DFT results

Formula  Space group  Theory  ΔE_f [eV per atom]
tetragonal ScZnGa5  P4/mmm  r2SCAN meta-GGA  -0.21